Calculated properties

1. Ti(0001) with adsorbed SiH₂I₂ and no other surface species or termination layer, coverage 0.84 per nm², reacted: split into SiH (on Ti), H (on Ti) and 2 × I (on Ti), 1 Si-H and 2 I-Si bonds opened: r2SCAN+rVV10 (remark: the slab's magnetism is unchecked; the slab's magnetism is probably much exaggerated) shortest bond from adsorbate Si to surface Ti 2.47 Å, shortest bond from adsorbate I to surface Ti 2.82 Å, shortest bond from adsorbate H to surface Ti 1.96 Å